W3SiGe5 in C2 was studied in DFT (PBEsol), where its Voigt–Reuss–Hill shear modulus equals 113.7 GPa, its Hill-averaged Young's modulus equals 286.2 GPa, its max. Γ phonon freq. (computed cell) equals 354.5 cm-1, its E_mix (ref. WSi₂ and WGe₂, both P6222) equals 14.34 meV/atom, its Poisson's ratio (Hill) equals 0.259 and its longitudinal wave velocity of the polycrystalline aggregate equals 5.431 km/s.